Simulation summary

crystal; space group; case; experiment; theory; result
wolfram; -; (001)-oriented slab, ~8 Å thick, outermost W replaced by In; -; PBE+rVV10L; average DOS within approximately ±0.2 eV of the Fermi level 0.574 states/eV per atom
(110) anatase titanium(IV) oxide surface; I4₁/amd, No. 141; slab thickness = 6.7 Å; bulk TiO2 (anatase, I41/amd): band gap = 3.2 eV (bulk value); DFT-HSE06; computed energy gap 3.69 eV